Calculated properties

Calculations on the (100) surface plane of tetragonal Sr-122 in #139 (7.9 Å film) with GGA-PBE yield a theoretical energy band gap of 0.00 eV.